DFT results

amorphous SiO2 with one OH group to six Si (modelled as Si36O75H6), reaction Si-O + H2S → Si-SH + H-O of one molecule with one Si-O bond, at one 1.61 Å bond picked as typical, with the attacked Si bonded to 4 O, and the leaving O to 2 Si at an angle of 150° to the bond
functional: r²SCAN+rVV10
remark: barely checked against measurements; the glass is a bond-switching model; probably about 0.2 eV too low, to judge by coupled cluster on molecules
transition-state energy (relative to the free gas and the empty glass): 2.18 eV
activation barrier (from the molecule's lowest state beside the bond): 2.64 eV

vitreous GeSe2, reaction Se-Se + HBr → Se-Br + H-Se of one molecule with one Se-Se bond, at one 2.34 Å bond picked as typical, with the attacked Se bonded to 1 Se and 1 Ge, and the leaving Se to 1 Se and 1 Ge at an angle of 102° to the bond
functional: PBE0-D3(BJ) on r²SCAN+rVV10 geometries
remark: barely checked against measurements; a learned potential made the glass; probably about 0.2 eV too low, to judge by coupled cluster on molecules; the highest of 2 saddles; the attacked bond doesn't fully break
transition-state energy (relative to the free gas and the empty glass): 1.42 eV
activation barrier (from the molecule's lowest state beside the bond): 2.00 eV

BPSG (Si28B6P4O75 model, Si:B:P = 14:3:2), reaction Si-O + HBr → Si-Br + H-O of one molecule with one Si-O bond, lowest found in a search over such bonds
functional: PBE0-D3(BJ) on r²SCAN+rVV10 geometries
remark: barely checked against measurements; the glass is a bond-switching model; probably about 0.2 eV too low, to judge by coupled cluster on molecules; a higher saddle may lie on the way
transition-state energy (relative to the free gas and the empty glass): 0.69 eV

Si0.5Ge0.5(100)-(2×1), with one Cl on each dimer atom, etch step (*Ge)2(*GeCl)SiCl + Cl(g) → (*Ge)(*GeCl)SiCl2 + *Ge• (Cl• breaking the Si-Ge back bond, from the Si side), at a site where one Si atom starts bonded to Cl at 2.04, Ge at 2.38, Ge at 2.39, Ge at 2.46 Å, 1.22 nm² cell
functional: RPBE//r²SCAN+rVV10
remark: r2SCAN+rVV10 missed its lab check on barriers; one random arrangement of the alloy; semilocal DFT tends to lower or remove radicals' barriers; the saddle may be that of another motion; without the halogen atom's spin-orbit coupling
transition-state energy (relative to the separated reactants): -0.14 eV

a-Si3N4 with 4.3 NH2/nm² and 4.3 NH/nm², etch step (*N)2SiF2 + HF(g) + HF(g) → (*N)SiF3 + *NH + HF(g) (HF breaking the Si-N back bond, with a second HF as the proton's relay; once the site has reacted with 1 HF), at the Si that starts bonded to F at 1.59, F at 1.61, N at 1.73 and N at 1.75 Å, whose 1.73 Å bond breaks, 1.16 nm² cell
functional: rev-vdW-DF2//r²SCAN+rVV10
remark: r2SCAN+rVV10 missed its lab check on barriers; a higher saddle may lie on the way; its edge-sharing tetrahedra may be unusually reactive; one patch of a glass that a learned potential made; one site of one small amorphous model; the surface is metastable, as it has a lower form
transition-state energy (relative to the separated reactants): -0.13 eV
reverse barrier (from the adsorbed products): 0.67 eV

hydroxylated β-Ga2O3 substrate, (010) face, OH site density 5.8 nm^-2 (terminal) and 5.8 nm^-2 (bridging), reaction O-GaEt2* + O3 → O-GaEt(CH2CH2-OOOH)* (oxidant's insertion; following O-H* + GaEt3 → O-GaEt2* + C2H6; the grafted Ga is bonded to one O and one OH of the surface), 1.37 nm² cell
functional: RPBE//r²SCAN+rVV10
remark: not checked against measurements; a higher saddle may lie on the way; a lower path may exist; one determinant describes ozone poorly
transition-state energy (relative to the separated reactants): 0.45 eV
reverse barrier: 1.66 eV

α-cristobalite SiO2(101) with 4.9 single silanols per nm², reaction O-Ta(NMe2)4* + OH → O-Ta(NMe2)3(OH)* + NMe2 (ligand's substitution by a radical; following O-H* + Ta(NMe2)5 → O-Ta(NMe2)4* + HNMe2; the grafted Ta is bonded to one O of the surface), 1.63 nm² cell
functional: RPBE//r²SCAN+rVV10
remark: not checked against measurements; a lower path may exist; the saddle may be that of another motion
transition-state energy (relative to the separated reactants): -1.70 eV
reverse barrier (from an intermediate): 0.63 eV

Si40C44H60 model of a-SiC:H at 42 at% H, reaction Si-H + H2S → Si-SH + H2 of one molecule with one Si-H bond, at one 1.51 Å bond picked as typical, with the attacked Si bonded to 1 H and 3 C, and the leaving H to 1 Si
functional: rev-vdW-DF2 on r²SCAN+rVV10 geometries
remark: barely checked against measurements; the glass is a bond-switching model; probably about 0.2 eV too low, to judge by coupled cluster on molecules
transition-state energy (relative to the free gas and the empty glass): 2.47 eV
activation barrier (from the molecule's lowest state beside the bond): 2.31 eV

amorphous Zn2SiO4, reaction Si-O + H2 → Si-H + H-O of one molecule with one Si-O bond, at one 1.61 Å bond picked as typical, with the attacked Si bonded to 4 O, and the leaving O to 1 Si and 2 Zn at angles of 118° and 148° to the bond
functional: r²SCAN+rVV10
remark: barely checked against measurements; a learned potential made the glass; other bonds change too; probably about 0.2 eV too low, to judge by coupled cluster on molecules; the search is unsure in glasses with a metal; reducing the cations instead may be far more favourable; the highest of 2 saddles; the attacked bond doesn't fully break; a higher saddle may lie on the way
transition-state energy (relative to the free gas and the empty glass): 1.85 eV
activation barrier (from the molecule's lowest state beside the bond): 1.97 eV

OSG (SiCOH) with a Si-CH2-Si to Si-O-Si ratio of 1:3 (Si32C16O48H32 cell), reaction Si-C + H2S → Si-SH + H-C of one molecule with one Si-C bond, at one 1.86 Å bond picked as typical, with the attacked Si bonded to 2 O and 2 C, and the leaving C to 2 H and 2 Si at angles of 107°, 110° and 115° to the bond
functional: r²SCAN on r²SCAN+rVV10 geometries
remark: barely checked against measurements; the glass is a bond-switching model; probably about 0.2 eV too low, to judge by coupled cluster on molecules
transition-state energy (relative to the free gas and the empty glass): 2.86 eV
activation barrier (from the molecule's lowest state beside the bond): 3.03 eV

AlN(10-10), with one OH on each top Al and one H on each top N, reaction O-H* + WF6 → O-WF5* + HF (first ligand exchange), 0.93 nm² cell
functional: rev-vdW-DF2//r²SCAN+rVV10
remark: r2SCAN+rVV10 missed its lab check on barriers
transition-state energy (relative to the separated reactants): -0.65 eV
reverse barrier (from the adsorbed products): 0.38 eV

fluorinated (111) facet of bixbyite In2O3 carrying 3.4 F per square nanometre, ligand transfer F* + SnCl4 → Cl* + SnFCl3, which hands Cl to a top In atom (originally bonded to 3 O and 3 F), 1.78 nm² cell
functional: ωB97M-V//r²SCAN+rVV10
remark: r2SCAN+rVV10 missed its lab check on barriers; a higher saddle may lie on the way; the barrier may be largely the molecule's release from another site
transition-state energy (relative to the separated reactants): -0.61 eV
reverse barrier (from the adsorbed products): 0.80 eV

vitreous GeSe, reaction Ge-Se + HF → Ge-F + H-Se of one molecule with one Ge-Se bond, at one 2.37 Å bond picked for a low transition state, with the attacked Ge bonded to 2 Se and 2 Ge, and the leaving Se to 2 Ge at an angle of 113° to the bond
functional: r²SCAN+rVV10
remark: barely checked against measurements; a learned potential made the glass; other bonds change too; probably about 0.2 eV too low, to judge by coupled cluster on molecules; the highest of 2 saddles; the attacked bond doesn't fully break
transition-state energy (relative to the free gas and the empty glass): 0.19 eV
activation barrier (from the molecule's lowest state beside the bond): 0.57 eV

vitreous Nb2O5, reaction Nb-O + CH3OH → Nb-OCH3 + H-O of one molecule with one Nb-O bond, at one 2.05 Å bond picked as typical, with the attacked Nb bonded to 7 O, and the leaving O to 2 Nb at an angle of 110° to the bond
functional: PBE0-D3(BJ) on r²SCAN+rVV10 geometries
remark: barely checked against measurements; a learned potential made the glass; other bonds change too; probably about 0.2 eV too low, to judge by coupled cluster on molecules; the search is unsure in glasses with a metal; the attacked bond doesn't fully break
transition-state energy (relative to the free gas and the empty glass): 1.11 eV

vitreous InGaZnO4, reaction Ga-O + CH3OH → Ga-OCH3 + H-O of one molecule with one Ga-O bond, at one 1.84 Å bond picked for a low product, with the attacked Ga bonded to 4 O, and the leaving O to 2 Ga and 1 Zn at angles of 111° and 123° to the bond
functional: PBE0-D3(BJ) on r²SCAN+rVV10 geometries
remark: barely checked against measurements; a learned potential made the glass; other bonds change too; probably about 0.2 eV too low, to judge by coupled cluster on molecules; the search is unsure in glasses with a metal
transition-state energy (relative to the free gas and the empty glass): 1.34 eV

Si(100)-(2×1), with one NH2 and one H on each dimer, and every NH2 on the same side of the row, reaction N-H* + Si2Cl6 → N-Si(SiCl3)Cl2* + HCl (first ligand exchange; SiCl3 = trichlorosilyl), 1.18 nm² cell
functional: HSE06-D3(BJ)//r²SCAN+rVV10
remark: r2SCAN+rVV10 missed its lab check on barriers
transition-state energy (relative to the separated reactants): -0.50 eV
reverse barrier (from the adsorbed products): 0.74 eV